DFT results

Calculations on the (11-20) surface of C1 S1 Sc2 (space group P3m1) (t_film = 5.7 Å) with PBE yield a mean NN distance of 2.161 Å, a film thickness (nucleus to nucleus) of 4.333 Å and a closest atom–atom distance of 1.980 Å.

Calculations on the (010) surface of Al3 In1 P2 Sb2 (space group Cm) (t_film = 6.3 Å) with PBE yield a mean NN distance of 2.467 Å, a film thickness (nucleus to nucleus) of 4.980 Å and a closest atom–atom distance of 2.322 Å.

With PBE, we obtain for the (100) surface of Ag1 F1 Se1 Sr1 (space group P4/nmm) (t_film = 10.5 Å) a mean NN distance of 2.557 Å, a film thickness (nucleus to nucleus) of 8.706 Å and a closest atom–atom distance of 2.365 Å.

With PBEsol, we obtain for a (100)-oriented slab of hafnium dioxide (around 8 angstroms thick, outermost oxygen swapped out for sulfur) a mean NN distance of 2.107 Å, a thickness between the outermost atoms of 8.276 Å and a distance from a substituent to the closest unsubstituted atom of the slab of 2.399 Å.

Calculations on the (100) surface of GeSiO4 (space group P21) (13.2 Å film) with PBE yield a mean NN distance of 1.631 Å, a film thickness (nucleus to nucleus) of 12.44 Å and a closest atom–atom distance of 1.551 Å.

With PBEsol, we obtain for the (10-10) surface of Ni1 Pd1 Si1 (space group P-62m) (t_film = 21.1 Å) a mean NN distance of 2.341 Å, a film thickness (nucleus to nucleus) of 19.72 Å and a closest atom–atom distance of 2.266 Å.

With PBEsol, we obtain for the (010) surface of As2 Ga3 Sb1 (space group Cc) (t_film = 7.1 Å) a mean NN distance of 2.459 Å, a film thickness (nucleus to nucleus) of 5.638 Å and a closest atom–atom distance of 2.397 Å.

With PBE, we obtain for a (100)-oriented slab of Al2 Cu1 (around 13 angstroms thick, outermost copper swapped out for iridium) a mean NN distance of 2.583 Å, a thickness between the outermost atoms of 11.38 Å and a distance from a substituent to the closest unsubstituted atom of the slab of 2.528 Å.